Formula	Space group	Case	Theory	Remark	HSE06 hole injection barrier from silicon [eV]	Lowest barrier to carrier injection from silicon with the HSE06 hybrid functional [eV]
SrCaPb (100) surface	No. 62	against: Si	band alignment (HSE06, as a correction to r2SCAN+rVV10)	about 0.8 eV more on a face of like energy	-3.17	-3.17